DFT results

GdY3C8 (gadolinium yttrium carbide) in Immm, no. 71 | DFT-PBEsol | mean distance from Gd to its 10 nearest neighbours 2.614 Å